Computed values

Ru(0001) surface with a 1/4 ML p(2×2) oxygen adlayer in hcp hollow sites, W atom (in F5W; bonded to 5 F, and to O of the surface) of the adsorbed product of the step WF6 → WF5* + F*, coverage 0.99 × 10¹⁴ cm⁻² / r2SCAN ΔSCF on r2SCAN+rVV10 geometries (remark: not checked against measurements; the product may have lower forms; less sure for a transition metal in a compound) / core-level W 4f7/2 binding-energy shift (relative to W bonded to 6 F in gaseous WF6, after adding the adsorbate-free surface's work function) -6.09 eV / initial-state part of the W 4f7/2 shift (relative to W bonded to 6 F in gaseous WF6, after adding the adsorbate-free surface's work function) -1.70 eV / final-state (screening) part of the W 4f7/2 shift (relative to W bonded to 6 F in gaseous WF6, after adding the adsorbate-free surface's work function) -4.39 eV
adsorbate-free Mo (110) facet, W atom (bonded to 4 N, and to Mo of the surface) of intact adsorbed W(NtBu)2(NMe2)2, coverage 0.65 × 10¹⁴ cm⁻² / r2SCAN ΔSCF on r2SCAN+rVV10 geometries (remark: not checked against measurements; partly dissociated, with a bond stretched by over 18%; at best metastable, as a reacted form is lower; less sure for a transition metal in a compound) / core-level W 4f7/2 binding-energy shift (relative to W bonded to 4 N in gaseous W(NtBu)2(NMe2)2, after adding the adsorbate-free surface's work function) -1.58 eV / initial-state part of the W 4f7/2 shift (relative to W bonded to 4 N in gaseous W(NtBu)2(NMe2)2, after adding the adsorbate-free surface's work function) 1.08 eV / final-state (screening) part of the W 4f7/2 shift (relative to W bonded to 4 N in gaseous W(NtBu)2(NMe2)2, after adding the adsorbate-free surface's work function) -2.66 eV
adsorbate-free Cu (111) facet, W atom (bonded to 4 N) of intact adsorbed W(NtBu)2(NMe2)2, coverage 0.67 × 10¹⁴ cm⁻² / PBEsol ΔSCF on r2SCAN+rVV10 geometries (remark: not checked against measurements; less sure for a transition metal in a compound) / core-level W 4f7/2 binding-energy shift (relative to W bonded to 4 N in gaseous W(NtBu)2(NMe2)2, after adding the adsorbate-free surface's work function) 0.00 eV
clean β-Si3N4(0001) surface, W atom (in F3W; bonded to 3 F, and to 3 N of the surface) of the adsorbed product of the step WF5* → WF4* + F* (earlier: WF6 dissociates at its bond to F), coverage 0.67 × 10¹⁴ cm⁻² / HSE06 ΔSCF on r2SCAN+rVV10 geometries (remark: not checked against measurements; the surface is metastable, as it has a lower form; the product may have lower forms; less sure, as electrons probably drifted into a level that the hole pulls down; less sure for a transition metal in a compound) / core-level W 4f7/2 binding-energy shift (relative to W bonded to 6 F in gaseous WF6) -5.12 eV
adsorbate-free Rh (111) facet, W atom (in F4W; bonded to 4 F, and to Rh of the surface) of the adsorbed product of the step WF5* → WF4* + F* (earlier: WF6 dissociates at its bond to F), coverage 1.01 × 10¹⁴ cm⁻² / r2SCAN ΔSCF on r2SCAN+rVV10 geometries (remark: not checked against measurements; the product may have lower forms; less sure for a transition metal in a compound) / core-level W 4f7/2 binding-energy shift (relative to W bonded to 6 F in gaseous WF6, after adding the adsorbate-free surface's work function) -6.57 eV / initial-state part of the W 4f7/2 shift (relative to W bonded to 6 F in gaseous WF6, after adding the adsorbate-free surface's work function) -2.50 eV / final-state (screening) part of the W 4f7/2 shift (relative to W bonded to 6 F in gaseous WF6, after adding the adsorbate-free surface's work function) -4.07 eV
α-cristobalite SiO2(101) with 4.9 single silanols per nm², W atom (in F4W; bonded to 4 F, and to 2 O of the surface) of the adsorbed product of the step O-H* + O-WF5* → (O)2WF4* + HF (earlier: WF6 binds at O-H and loses F as HF), coverage 0.61 per nm² / HSE06 ΔSCF on r2SCAN+rVV10 geometries (remark: not checked against measurements; the product may have lower forms; less sure, as electrons probably drifted into a level that the hole pulls down; less sure for a transition metal in a compound) / core-level W 4f7/2 binding-energy shift (relative to W bonded to 6 F in gaseous WF6) -2.30 eV
bare, unpassivated amorphous Al2O3, W atom (in F5W; bonded to 5 F, and to 2 O of the surface) of reacted WF6 (split into F5W (on Al and O) and F (on Al)), coverage 0.90 × 10¹⁴ cm⁻² / r2SCAN ΔSCF on r2SCAN+rVV10 geometries (remark: not checked against measurements; one small patch, and a learned potential made the glass; other products may be lower; less sure, as electrons probably drifted into a level that the hole pulls down; less sure for a transition metal in a compound) / core-level W 4f7/2 binding-energy shift (relative to W bonded to 6 F in gaseous WF6) -2.60 eV / final-state (screening) part of the W 4f7/2 shift (relative to W bonded to 6 F in gaseous WF6) -2.26 eV